DFT results

Crystal & Case & Theory & Remark & Core-level Ga 2p3/2 binding-energy shift (relative to the substrate's own line) [eV] \\
\hline
bare (010) face of beta-Ga$_2$O$_3$ & Ga atom (in C2H6Ga; bonded to 2 C, and to 2 O of the surface) of reacted GaMe3 (split into C2H6Ga (on O) and CH3 (on Ga)), surface coverage 0.73 nm⁻² & PBEsol ΔSCF on r2SCAN+rVV10 geometries & its lab check passed, but had no case like this; the surface is metastable, as it has a lower form; other products may be lower & -0.13 \\